PdPtS2 (space group I4122), (116)-oriented surface by r²SCAN => γ_surf 1.07 J/m2
Ag2Be9S10 (space group P-4m2), (100)-oriented surface by r²SCAN (remark: may be polar) => γ_surf 0.69 J/m2